Calculated properties

Q: What does r2SCAN+rVV10 give for NbWS5 (#186)?
A: The density is 5.57 g/cm^3, the signed distance to the hull of all other phases (positive above) is 212 meV atom⁻¹, the cohesive energy is 5.10 eV atom⁻¹ and the DOS at the Fermi level is 0.34 per eV per atom.

Q: What does r2SCAN+rVV10 give for La2CuP2O (C2/m)?
A: The density is 5.82 g/cm^3 and the cohesive energy is 5.72 eV atom⁻¹.

Task: estimate the r²SCAN result for YInN2 (#156).
Answer: density 6.27 g/cm^3, signed distance to the hull of all other phases (positive above) 103 meV atom⁻¹ and cohesive energy 4.95 eV atom⁻¹

Q: What does HSE give for Fe3IrO6 (Ia-3)?
A: The density is 7.21 g/cm^3 and the signed distance to the hull of all other phases (positive above) is 44 meV atom⁻¹.

Q: What does r2SCAN+rVV10 give for NaHgAs (P21/m)?
A: The density is 6.38 g/cm^3, the signed distance to the hull of all other phases (positive above) is 37 meV atom⁻¹ and the cohesive energy is 1.95 eV atom⁻¹.

Q: What does r2SCAN+rVV10 give for Zn2SiO3Se (#57)?
A: The density is 4.45 g/cm^3 and the cohesive energy is 4.71 eV atom⁻¹.

Task: estimate the r²SCAN result for Sr3HfO5 (P4/nmm).
Answer: density 5.26 g/cm^3, signed distance to the hull of all other phases (positive above) 142 meV atom⁻¹ and cohesive energy 6.09 eV atom⁻¹

Q: What does r²SCAN give for Cd2BeO3 (#29)?
A: The density is 6.99 g/cm^3, the signed distance to the hull of all other phases (positive above) is 49 meV atom⁻¹ and the cohesive energy is 4.19 eV atom⁻¹.

Task: estimate the r²SCAN result for Ca7B2 (#123).
Answer: density 1.62 g/cm^3, signed distance to the hull of all other phases (positive above) 28 meV atom⁻¹, cohesive energy 3.10 eV atom⁻¹ and DOS at the Fermi level 0.93 per eV per atom

Task: estimate the r²SCAN result for HfZr8Os3B12 (Pmmm).
Answer: density 9.21 g/cm^3, signed distance to the hull of all other phases (positive above) 39 meV atom⁻¹, cohesive energy 7.20 eV atom⁻¹ and DOS at the Fermi level 0.16 per eV per atom

Q: What does r²SCAN give for MoNi2Cu (#47)?
A: The density is 9.60 g/cm^3, the signed distance to the hull of all other phases (positive above) is 79 meV atom⁻¹, the cohesive energy is 4.66 eV atom⁻¹ and the DOS at the Fermi level is 0.66 per eV per atom.

Task: estimate the r2SCAN+rVV10 result for Y2RuO6 (P2/c).
Answer: density 5.67 g/cm^3, signed distance to the hull of all other phases (positive above) 29 meV atom⁻¹ and cohesive energy 6.26 eV atom⁻¹

Q: What does GGA-PBEsol give for Mo2Mn3Si (#194)?
A: The density is 8.68 g/cm^3, the signed distance to the hull of all other phases (positive above) is 4 meV atom⁻¹ and the DOS at the Fermi level is 1.09 per eV per atom.

Task: estimate the r²SCAN result for Lu2MoO5 (Cmcm).
Answer: density 8.63 g/cm^3, signed distance to the hull of all other phases (positive above) 210 meV atom⁻¹, cohesive energy 6.58 eV atom⁻¹ and DOS at the Fermi level 0.35 per eV per atom

Q: What does r²SCAN give for Pb2PoS (P63/mmc)?
A: The density is 8.52 g/cm^3, the signed distance to the hull of all other phases (positive above) is 91 meV atom⁻¹ and the cohesive energy is 3.11 eV atom⁻¹.

Task: estimate the r2SCAN+rVV10 result for Bi2VTe5 (#164).
Answer: density 7.22 g/cm^3, signed distance to the hull of all other phases (positive above) 91 meV atom⁻¹ and cohesive energy 3.10 eV atom⁻¹